Compound; Symmetry; System; Method; Remark; Result
palladium selenide (PdSe2); P2_1/c; Pt-for-Pd substitution, site fraction 1/12; rVV10; -; "lattice constant a 4.256 Å; lattice constant b 5.866 Å; lattice constant c 6.013 Å; mean distance from the doped site to its 4 nearest neighbours 2.495 Å; change in volume per atom 0.296 %"
LiLa2FeO6; R-3; Sr substituting for La, 1 in 8; r²SCAN; not the ground state; "lattice constant a 5.445 Å; lattice constant c 13.08 Å; mean distance from the doped site to its 9 nearest neighbours 2.679 Å; change in volume per atom -0.117 %"
magnesium cadmium zinc sulfide (MgCdZn4S6); R3m; -; r²SCAN; -; "lattice constant a 3.890 Å; lattice constant c 57.65 Å"
La-Pd-Ga compound LaPdGa; P-6m2; Al-for-Ga substitution, site fraction 1/12; r²SCAN; -; "lattice constant a 4.470 Å; lattice constant c 4.001 Å; mean distance from the doped site to its 3 nearest neighbours 2.551 Å; change in volume per atom 0.176 %"
Zr4GeC2S; P-6m2; -; r²SCAN; -; "lattice constant a 3.387 Å; lattice constant c 12.93 Å; density 6.383 g/cm³; mean distance to the nearest neighbour 2.437 Å; shortest distance between two atoms 2.321 Å"
Li3SbO4; P2/c; S-for-O substitution (6-fold site), with 4.17% sulfur; GGA-PBEsol; -; "lattice constant a 5.208 Å; lattice constant b 6.158 Å; lattice constant c 5.183 Å; mean distance from the doped site to its 6 nearest neighbours 2.329 Å; change in volume per atom 4.011 %"
Co3Pd5; P4/mmm; Ir substituting for Co (site 2 of 2), 16.7% Ir; GGA-PBEsol; -; "lattice constant a 2.674 Å; lattice constant c 14.96 Å; mean distance from the doped site to its 12 nearest neighbours 2.672 Å; change in volume per atom 1.621 %"
Zn2SnGeP4; I-4; Cu substituting for Zn (site 2 of 2), 6.25% Cu; r²SCAN; -; "lattice constant a 5.534 Å; lattice constant c 11.04 Å; mean distance from the doped site to its 4 nearest neighbours 2.294 Å; change in volume per atom -0.506 %"
Nb4C2SiSn; P-6m2; -; r²SCAN; -; "lattice constant a 3.246 Å; lattice constant c 13.06 Å"
Mo4Se3Te5; Pm; Al-for-Mo substitution (site 4 of 4), with 12.5% aluminum; r2SCAN+rVV10; -; "lattice constant a 6.069 Å; lattice constant b 3.494 Å; lattice constant c 13.95 Å; mean distance from the doped site to its 6 nearest neighbours 2.664 Å; change in volume per atom 3.513 %"
B3 BeSe; -; I-for-Se substitution, with 12.5% iodine; r²SCAN; -; "lattice constant a 5.244 Å; mean distance from the doped site to its 4 nearest neighbours 2.666 Å; change in volume per atom 4.833 %"
Ba2Pd3As3; Immm; Sr substituting for Ba (next to 8 As and 6 Pd), 1 in 8; r²SCAN; -; "lattice constant a 4.450 Å; lattice constant b 4.496 Å; lattice constant c 36.14 Å; mean distance from the doped site to its 14 nearest neighbours 3.391 Å; change in volume per atom -0.935 %"
Hg5SSeTe3; Cm; -; r²SCAN; -; "lattice constant a 7.816 Å; lattice constant b 4.513 Å; lattice constant c 18.59 Å"
MgSiO3 post-perovskite; -; Re-for-Mg substitution, with 25% rhenium; HSE; -; "lattice constant a 2.756 Å; lattice constant b 10.02 Å; lattice constant c 6.655 Å; change in volume per atom 10.19 %"
A15 Nb3Sn; -; As-for-Nb substitution, site fraction 1/24; r²SCAN; -; "lattice constant a 5.305 Å; mean distance from the doped site to its 14 nearest neighbours 3.118 Å; change in volume per atom 0.020 %"
chalcopyrite CdSnAs2; -; Ga-for-Sn substitution, site fraction 1/8; r²SCAN; -; "lattice constant a 6.093 Å; lattice constant c 12.04 Å; mean distance from the doped site to its 4 nearest neighbours 2.472 Å; change in volume per atom -1.684 %"
Mg-Y-Zn-Al compound MgY4Zn2Al; R-3m; Sc-for-Y substitution (14-fold site), site fraction 1/16; r²SCAN; -; "lattice constant a 5.126 Å; lattice constant c 25.18 Å; mean distance from the doped site to its 14 nearest neighbours 3.306 Å; change in volume per atom -1.123 %"
ScInN2; P3m1; -; GGA-PBEsol; -; "lattice constant a 3.535 Å; lattice constant c 5.463 Å; density 5.274 g/cm³; mean distance to the nearest neighbour 2.110 Å; mean distance from Sc to its 4 nearest neighbours 2.103 Å"
strontium yttrium telluride (SrY2Te4); Cmcm; Bi-for-Te substitution (next to 4 Y), site fraction 1/16; r²SCAN; -; "lattice constant a 4.440 Å; lattice constant b 14.48 Å; lattice constant c 15.22 Å; mean distance from the doped site to its 4 nearest neighbours 3.159 Å; change in volume per atom 0.404 %"
Al7As3Sb4; R3m; Se substituting for As (site 2 of 3), 1 in 12; r²SCAN; -; "lattice constant a 4.233 Å; lattice constant c 72.05 Å; mean distance from the doped site to its 4 nearest neighbours 2.621 Å; change in volume per atom 0.192 %"
calcium oxide (CaO); -; Br-for-O substitution, site fraction 1/16; r²SCAN; -; "lattice constant a 4.871 Å; mean distance from the doped site to its 6 nearest neighbours 2.662 Å; change in volume per atom 4.872 %"
Hf2VS4Se2; C2/m; -; r2SCAN+D3(BJ); -; "lattice constant a 18.44 Å; lattice constant b 3.610 Å; lattice constant c 5.886 Å; density 5.884 g/cm³; mean distance to the nearest neighbour 2.472 Å; β of the conventional cell 90.14 °"
Cu2ZnGeTe4; I-4; Sc substituting for Cu (site 2 of 2), 1 in 8; r²SCAN; -; "lattice constant a 6.094 Å; lattice constant c 12.15 Å; mean distance from the doped site to its 4 nearest neighbours 2.781 Å; change in volume per atom 3.651 %"
scandium palladium germanide (ScPdGe); P31m; -; r²SCAN; -; "lattice constant a 6.720 Å; lattice constant c 3.943 Å"